{"formula": "Si₀.₅Ge₀.₅(100)-(2×1):H (one H per dimer atom)", "case": "etch step (*Si)2GeH2 → the surface without it + GeH2(g) (GeH2 leaving; once the site has reacted with 1 H2), at the Ge that starts bonded to H at 1.53, H at 1.54, Si at 2.39 and Si at 2.40 Å, whose 2.40 Å bond breaks, whose 2.39 Å bond breaks, 1.22 nm² cell", "xc": "rev-vdW-DF2//r2SCAN+rVV10", "remark": "r2SCAN+rVV10 missed its lab check on barriers; no saddle was found; one random arrangement of the alloy", "energy barrier [eV]": 3.85}
{"formula": "the reactant complex of the gas-phase reaction Mo((CH3)3CN)2(N(CH3)2)2 + SiH3OH → Mo((CH3)3CNH)((CH3)3CN)(N(CH3)2)2(OSiH3)", "case": "singlet; second reactant: a molecular model of a lone silanol, in its smallest model; surface modeled: silica", "xc": "PW6B95-D3(BJ)//ωB97X-D3(BJ)", "remark": "not checked against measurements", "enthalpy relative to the separated reactants at 298 K [kJ mol⁻¹]": -33.3}